Computed values

crystal; functional; remark; result
Ni substituting for W in free-standing monolayer 2H-WS₂; r2SCAN+rVV10; -; most stable charge with Fermi level in mid gap 0.00 e
Si atom at an interstitial site inside a suspended 2H-MoTe₂ monolayer; HSE06; a charge is only barely stable; "most stable charge with Fermi level in mid gap 0.00 e; highest stable charge 0.00 e; lowest stable charge -1 e"
Bi adatom defect in free-standing monolayer MoS₂ (2H phase); rev-vdW-DF2; -; most stable charge with Fermi level in mid gap 0.00 e
Al substituting for Mo in free-standing monolayer 2H-MoSe₂; r2SCAN+rVV10; -; most stable charge with Fermi level in mid gap 0.00 e
B-site Pb substitutional in a freestanding hexagonal BN sheet; dielectric-dependent range-separated hybrid r2SCAN; -; "most stable charge with Fermi level in mid gap -1 e; highest stable charge 1 e; lowest stable charge -1 e"
H substituting for Se in free-standing monolayer 2H-WSe₂; dielectric-dependent range-separated hybrid r2SCAN; -; "most stable charge with Fermi level in mid gap 0.00 e; highest stable charge 1 e; lowest stable charge -1 e"